DFT results

Formula & Space group & Case & Method & Remark & Result \\
\hline
silver chromium oxide Ag2CrO2 & P-3m1 & spins parallel & LDA & - & average DOS within approximately ±0.4 eV of the Fermi level 0.433 states/eV per atom; degree of spin polarisation around EF 85.45 %; maximum site-projected spin moment 2.146 μB \\
gallium aluminum arsenide GaAlAs2 & P-4m2 & +3.6% shear strain between [100] and [001] & PBEsol & doubtful & static k value 14 \\
lead tin sulfide Pb2SnS3 & Pmmn & - & HSE06 & - & cell parameter a 4.182 Å; cell length b 12.53 Å; unit cell dimension c 6.123 Å; mass per unit volume 6.511 g cm⁻³; average nearest-neighbor distance 2.716 Å; smallest first-neighbour distance of lead 2.782 Å \\
Sn5Se3Te2 & R-3m & - & r²SCAN & - & mass per unit volume 6.177 g cm⁻³; average nearest-neighbor distance 3.052 Å; cell parameter a 4.359 Å; unit cell dimension c 53.21 Å; average distance from the Sn site to its 6 nearest neighbors 3.080 Å \\